Simulation summary

Calculations on Sn substituted for Cu at the (211) twin boundary of θ-phase CuAl2 (solute coverage of one atom per 0.74 nm²) with DFT-PBEsol (remark: not checked against measurements; a lower, rearranged form isn't counted) yield a solute segregation energy to the energetically preferred site from a substitutional site in bulk CuAl2 (negative if bound) of -0.38 eV.